DFT results

AlNi3 (No. 221), anti-site disordering, Bragg–Williams order parameter 0.00, with 1 for perfect order and 0 for complete disorder, initialized ferromagnetically | DFT (PBEsol) | d_min(Al–Al): 2.50 Å | closest Al···Ni contact: 2.32 Å | d_min(Ni–Ni): 2.39 Å